First-principles data

At the r²SCAN+U level, the silver plutonium chloride Ag2PuCl6 (P4_2/mnm, #136) shows a computed band gap of 0.61 eV.
According to r²SCAN, the Y-Ni-Zn compound Y2Ni3Zn (P6_3/mmc, #194) has a computed band gap of 0.00 eV.